Task: estimate the transition-state theory on HSE06-D3(BJ)//r2SCAN+rVV10 with a ωB97M-V cluster correction result for the reaction H(g) + Cl* → HCl(g) (abstraction by a radical) at a surface Si atom on chlorine-passivated silicon (001) surface with 2×1 periodicity (2.36 nm² cell) (remark: r2SCAN+rVV10 missed its lab check on barriers).
Answer: log10 r (r in s⁻¹ per free site), from the gas phase at 1 Torr and 400 °C 1.9, log10 r (r in s⁻¹ per free site), from the gas phase at 1 Torr and 600 °C 2.9, log10 r (r in s⁻¹ per free site), from the gas phase at 1 Torr and 800 °C 3.5 and log10 r (r in s⁻¹ per free site), from the gas phase at 1 Torr and 1000 °C 3.9

Task: estimate the transition-state theory on HSE06-D3(BJ)//r2SCAN+rVV10 result for the reaction O-Zr(C5H5)(NMe2)2* + NH2 → O-Zr(C5H5)(NMe2)(NMeCH2)* + NH3 (hydrogen abstraction by a radical; following O-H* + ZrCp(NMe2)3 → O-Zr(C5H5)(NMe2)2* + HNMe2; the grafted Zr is bonded to one O of the surface) on SiO2(101) (α-cristobalite, 4.9 single silanols/nm²) (1.63 nm² cell) (remark: not checked against measurements; depends by tenths of an eV on whether the radical is hydrogen-bonded; depends on whether the radical takes a hydrogen bond).
Answer: log10 of the barrier-crossing rate in s⁻¹ per vacant site from the gas phase at 100 °C and 1 Torr 4.6, log10 of the barrier-crossing rate in s⁻¹ per vacant site from the gas phase at 200 °C and 1 Torr 4.3, log10 of the barrier-crossing rate in s⁻¹ per vacant site from the gas phase at 300 °C and 1 Torr 4.2, log10 of the barrier-crossing rate in s⁻¹ per vacant site from the gas phase at 400 °C and 1 Torr 4.1, decadic logarithm of the unimolecular rate constant (s⁻¹) for reaction of the adsorbed complex at 100 °C 11.7 and decadic logarithm of the unimolecular rate constant (s⁻¹) for reaction of the adsorbed complex at 200 °C 11.8